Q: What does PET-OMat-S (machine-learned potential) give for rhombohedral V2Mn3CoSi2 (R3m, no. 160)?
A: The minimum optical phonon frequency ω_min at the Γ point (imaginary modes negative) is 185.1 cm^-1.

Task: estimate the Stillinger-Weber (force field) result for tetragonal HgZn2SSe2 (I-4m2, no. 119).
Answer: minimum optical phonon frequency ω_min at the Γ point (imaginary modes negative) 74.07 cm^-1

Task: estimate the GGA-PBEsol result for tetragonal Zr3Pd5 (P4/mmm, no. 123).
Answer: minimum optical phonon frequency ω_min at the Γ point (imaginary modes negative) 58.70 cm^-1

Task: estimate the GGA-PBEsol result for tetragonal RuRh2Pt (P4mm, no. 99).
Answer: minimum optical phonon frequency ω_min at the Γ point (imaginary modes negative) 117.3 cm^-1